Computed values

formula; space group; method; spontaneous electric polarisation (Ps) [μC cm⁻²]
Hf1 Li2 Mg9 O24 W4; R3, #146; r2SCAN+U, at 0 K, by one route; 72.5